* SnIrSc [F-43m, #216]: PBEsol heat of formation -0.70 eV atom⁻¹
* TiNb2Mg2 [I4/mmm, #139]: r2SCAN heat of formation 0.12 eV atom⁻¹
* ordered Sn0.5Ge2.5N4 [F-43m, #216]: LDA heat of formation -0.33 eV atom⁻¹
* Li4TeSeS4 [C2/m, #12]: r2SCAN heat of formation -0.78 eV atom⁻¹
* AuBa2O2F [R-3m, #166]: HSE06 heat of formation -2.38 eV atom⁻¹
* ordered SrS0.25Se0.75 [Pmmm, #47]: r2SCAN heat of formation -2.40 eV atom⁻¹
* CdNa2KH5 [Immm, #71]: PET-OMat-S (machine-learned potential) heat of formation -0.09 eV atom⁻¹
* Hf2PtAl3 [Cmmm]: PBEsol heat of formation -0.63 eV atom⁻¹
* ordered Hg0.25Zn0.75S [P-4m2, #115]: rSCAN heat of formation -0.78 eV atom⁻¹
* GaRhV6 [Pm-3, #200]: vdW-DF3-opt1 heat of formation -0.28 eV atom⁻¹
* Sn8CoMn3 [P422, #89]: PBEsol (remark: doubtful) heat of formation -0.05 eV atom⁻¹
* YLaSbTe [R3m, #160]: PBEsol heat of formation -1.41 eV atom⁻¹